Calculated properties

compound & space group & theory & result \\
\hline
FrSnSb & P63mc & r2SCAN+rVV10 & 5s-projected electron count per Sn site in the occupied bands 1.7; DOS-weighted average of E − E_VBM over occupied Sn 5s states -6.98 eV; 5p-projected electron count per Sn site in the occupied bands 2.6; DOS-weighted average of E − E_VBM over occupied Sn 5p states -2.64 eV; 5s-projected electron count per Sb site in the occupied bands 1.7; DOS-weighted average of E − E_VBM over occupied Sb 5s states -9.26 eV \\
TlFeVSe3 & No. 11 & DFT-r2SCAN & E_hull 0.0 meV atom⁻¹; E_coh per atom 3.86 eV/atom; ρ 6.45 g/cm^3; ΔE_f with SOC -0.666 eV/atom \\
CdSnBi2 & No. 225 & r2SCAN+rVV10 & ω_p 7.74 eV; RMS Fermi velocity 11.5 ×10⁵ m/s; ρλ 9.84 ×10⁻¹⁶ Ω m² \\
Zr3PN6 & No. 36 & DFT-r2SCAN & C44 106 GPa; C55 105 GPa; C66 51.7 GPa \\
C10H9N3O2 & No. 2 & r2SCAN+rVV10 & shortest C–H bond length 1.08 angstrom; shortest O–N bond length 1.23 angstrom; smallest carbon–carbon separation d_min 1.33 angstrom; shortest C–N bond length 1.33 angstrom; smallest nitrogen–nitrogen separation d_min 1.35 angstrom \\
Bi2NiGeO6 & No. 146 & r2SCAN+U & 4s-projected electron count per Ge site in the occupied bands 0.6; DOS-weighted average of E − E_VBM over occupied Ge 4s states -7.81 eV; 4p-projected electron count per Ge site in the occupied bands 0.9; DOS-weighted average of E − E_VBM over occupied Ge 4p states -4.95 eV; 2p-projected electron count per O site in the occupied bands 5.0; DOS-weighted average of E − E_VBM over occupied O 2p states -2.81 eV \\
Fe2CrGe & No. 216 & DFT-r2SCAN & volume-specific absorption cross-section σ_abs/V of a small sphere in H₂O (400–700 nm) 12 μm²/μm³; volume-specific absorption cross-section σ_abs/V of a small sphere in H₂O (700–1350 nm) 3.2 μm²/μm³ \\
Co2Fe3Cr(PO4)6 & R3 & r2SCAN+U shifted to the HSE06 gap & n(E ⊥ c) at 589 nm 1.26; refractive index at 589 nm for light polarized along c 1.51 \\